AsGeSe, 2D slab | BEEF-vdW | ionization potential 4.9 eV